DFT results

DFT (r2SCAN) predicts that ordered In0.4Sc0.6N in C2/m, No. 12 (with the lattice vectors of Y2Sc3N5) (remark: without LO-TO splitting) has a highest phonon wavenumber at q = 0 (without LO–TO splitting) of 549 cm⁻¹.
PET-OMat-S (machine-learned potential) gives ordered PbS0.25Se0.5Te0.25 in Cmmm, No. 65 (remark: without LO-TO splitting) a highest phonon wavenumber at q = 0 (without LO–TO splitting) of 156 cm⁻¹.